Calculated properties

Within r²SCAN with semicore states, a Ga atom (bonded to 4 O at 1.83 to 1.89 Å) in amorphous In-Ga oxide (In:Ga = 1:2) (defect-free, quenched sample 8) (remark: such values missed their lab check; a learned potential made the glass) is found to have a gallium-71 quadrupolar coupling C_Q of 24.7 MHz.
Within DFT (r2SCAN), a Ga atom (bonded to 3 O and 1 H; to 4 O without the defect; 1.71 Å from the defect) at an O vacancy holding two H (charge +2; as one H on metal and a hydroxyl; the missing O was bonded to 3 Ga; nearest metals Ga at 1.9 Å, Ga at 1.9 Å, Ga at 3.1 Å, Ga at 3.8 Å and Ga at 3.9 Å) in a-InGaO (In:Ga = 1:5) (remark: such values missed their lab check; a learned potential made the glass) is found to have a gallium-71 quadrupolar coupling C_Q of -21.0 MHz and a η (EFG) of 0.62.